Computed values

We ran DFT-LDA on the (100) surface of Al5P2Sb3 (Imm2) (4.2 Å film) and found that its E_vac − E_VBM is 5.49 eV.

When the CoPTe (010) surface (Pca2_1, #29) (5.8 Å thin film) is calculated with DFT (PBEsol), the E_vac − E_VBM is 4.77 eV.

We ran HSE12 on a (100)-oriented surface of LuScO3 (lutetium scandium oxide) (Pnma, #62) (11.3 Å thin film) and found that its E_vac − E_VBM is 7.12 eV.

When a sheet of Zr2TiS6 (C2/m) (2 layers) is calculated with HISS, the E_vac − E_VBM is 7.24 eV.

We ran DFT (r2SCAN) on a (100) film of Rb2NiSb2 (about 7 Å thick (on the ordered crystal's own axes), with P for the outermost Sb) and found that its E_vac − E_VBM is 1.79 eV.

We ran HSE12s on a sheet of SnGeSSe3 (P21/m) (2 layers) and found that its E_vac − E_VBM is 6.40 eV.

We ran DFT (PBEsol) on the Ag2GeS2Te (010) surface (Imm2, #44) (17.8 Å thin film) and found that its E_vac − E_VBM is 4.92 eV.

We ran DFT (PBEsol) on the SrSbS2I (010) surface (P2_1/m, #11) (10.5 Å thin film) and found that its E_vac − E_VBM is 5.31 eV.

When the (100) surface of Mg2SSe (Pmmn) (7.5 Å film) is calculated with TPSS, the E_vac − E_VBM is 5.21 eV.

When the (11-20) surface of GaAl3N2P2 (P3m1) (7.0 Å film) is calculated with HISS, the E_vac − E_VBM is 6.06 eV.

We ran DFT (PBEsol) on the (11-20) surface of SrTiF6 (R-3m) (3.6 Å film) and found that its E_vac − E_VBM is 9.16 eV.

We ran hybrid DFT (HSE06) on the Ti2NbVO8 (010) surface (Imm2, #44) (9.8 Å thin film) and found that its E_vac − E_VBM is 6.25 eV.